DFT results

| formula | space group | system | functional | computed band-gap energy [eV] |
|---|---|---|---|---|
| RuTaO<sub>4</sub> | Cmmm | with the lattice vectors of TaNbO<sub>4</sub> | LAK | 0.00 |